DFT results

Calculations on Ti5ZrN6 (P-3m1) with PBEsol yield a density of states N(E) averaged over approximately E_F ± 0.4 eV of 0.399 states/eV per atom. With PBE, we obtain for a MoWN(110) slab (I41md) (4.5 Å film) (remark: doubtful: it includes the strain energy of another functional's geometry) a specific surface energy of 2.75 J m⁻².